First-principles data

(110) Cu1 Ni1 S2 Se2 surface (space group No. 10), 11.6 Å thick film; DFT-LDA (remark: doubtful: it includes the strain energy of another functional's geometry); surface energy per unit area 0.45 J/m²
(110) Co1 Fe2 Pt1 surface (space group No. 47), 4.2 Å thick film; PET-OMat-S (machine-learned potential); surface energy per unit area 1.75 J/m²
(100) P2 W1 surface (space group No. 12), 14.8 Å thick film; DFT (PBE) (remark: doubtful: it includes the strain energy of another functional's geometry); surface energy per unit area 1.51 J/m²
(001) rutile ZnF2 surface, 6.3 Å thick film; SevenNet-0 (machine-learned potential); surface energy per unit area 0.56 J/m²
(100) Al6 Cu1 Ir1 Mo1 surface (space group No. 107), 8.0 Å thick film; PET-MAD-S 1.6 (machine-learned potential); surface energy per unit area 1.35 J/m²
(10-10) Au1 Pt1 surface (space group No. 166), 4.9 Å thick film; DFT (PBE) (remark: doubtful: it includes the strain energy of another functional's geometry); surface energy per unit area 1.17 J/m²
(11-20) Ge1 Pb1 surface (space group No. 156), 7.8 Å thick film; PET-OMAD-S (machine-learned potential); surface energy per unit area 0.41 J/m²
(110) Heusler LuCu2In surface, 9.3 Å thick film; DFT (PBE); surface energy per unit area 1.20 J/m²
FeNiTe2 (space group P-3m1), (11-20) surface, 7.8 Å film; DFT (PBEsol) (remark: doubtful); surface energy per unit area 0.75 J/m²
(010) Cl1 N1 Os2 P2 surface (space group No. 7), 16.8 Å thick film; SevenNet-l3i5+D3(BJ) (machine-learned potential); surface energy per unit area 0.28 J/m²
TaNbW3 (space group I4mm), (110) surface, 4.6 Å film; MACE-MPA-0 (machine-learned potential); surface energy per unit area 2.83 J/m²
AlCu (space group R-3m), (10-10) surface, 4.0 Å film; DFT (PBEsol) (remark: doubtful: it includes the strain energy of another functional's geometry); surface energy per unit area 1.52 J/m²
(11-20) Al1 C1 Ta1 Ti1 surface (space group No. 160), 6.1 Å thick film; PET-MAD-S 1.6 (machine-learned potential); surface energy per unit area 2.81 J/m²
(010) As1 In6 P5 surface (space group No. 8), 18.8 Å thick film; DFT (PBE) (remark: doubtful: it includes the strain energy of another functional's geometry); surface energy per unit area 0.60 J/m²
(0001) α-quartz GeO2 surface (space group No. 154), 5.8 Å thick film; RPBE; surface energy per unit area 1.36 J/m²
(010) Cd2 Mg3 Te6 Zn1 surface (space group No. 8), 13.6 Å thick film; r2SCAN meta-GGA; surface energy per unit area 0.33 J/m²